Calculated properties

| Compound | System | Functional | Remark | q_IAO(Ge) in the ground state [e] |
|---|---|---|---|---|
| GeO2 on Ge(111) | Ge atom (bonded to 3 Ge at 2.43 to 2.45 Å; 0.0 Å from the defect's centre; 1.0 Å into the Ge from the interface) at a Ge dangling bond (backed by three Ge) (charge 0; spin moment 1 μB; 1.0 Å into the Ge from the interface) in a stack | DFT-HSE06 | one small model of the interface | 0.07 |